First-principles data

| crystal | symmetry | case | method | result |
|---|---|---|---|---|
| In3Te2 | P-3m1 | (0001) surface | r2SCAN+rVV10 | work function Φ 4.0 eV |
| La6Th2O8Te5 | I4/mmm | - | DFT-r2SCAN | shear elastic modulus 33 GPa; Young's modulus of elasticity 85 GPa |
| rhombohedral Li3Ti3V5Co8Ge8 | R3m, no. 160 | - | DFT-r2SCAN | bulk modulus B_0 173 GPa |
| hexagonal Hf5In2B8 | P-6m2, no. 187 | - | DFT-r2SCAN | shear elastic modulus 103 GPa; Young's modulus of elasticity 260 GPa |
| orthorhombic LuCuSe2 | Pnma, no. 62 | - | DFT-HSE06 | calculated minimum vertical gap between the valence and conduction bands 2.29 eV |
| orthorhombic Cs2Cu2ThS4 | Pbam, no. 55 | - | DFT-HSE06 | net magnetic moment μ 0.0 μB per atom |
| monoclinic NaSr5GeSe5 | Cm, no. 8 | - | DFT-r2SCAN | density ρ 4.20 g/cc; energy relative to competing phases 40 meV per atom; cohesive energy 4.19 eV/atom |
| B2 RuGa | Pm-3m | (110) surface | DFT-r2SCAN | work function Φ 4.7 eV |